Calculated properties

With DFT (PBE), we obtain for CuGeSTe in R3m (remark: doubtful: it includes the strain energy of another functional's geometry) an E_f of 0.0 eV atom⁻¹. With PET-MAD-S 1.6 (machine-learned potential), we obtain for Na₆LiAgS₄ in C2/m an E_f of -1.2 eV atom⁻¹. Calculations on Cu₅AuSn₂ in Amm2 with DFT (PBEsol) yield an E_f of 0.0 eV atom⁻¹. Calculations on Ca₃Ni₄Ge₄ in I4̄3m with DFT (PBE) yield an E_f of -0.6 eV atom⁻¹.